{"formula": "rock-salt HfC", "sg": "Fm-3m", "xc": "SCAN", "average DOS within approximately ±0.2 eV of the Fermi level [states/eV per atom]": 0.125}
{"formula": "Ga4As", "sg": "P-43m", "case": "same cell size and shape as Ga4P", "xc": "DFT-PBE", "average DOS within approximately ±0.2 eV of the Fermi level [states/eV per atom]": 0.360}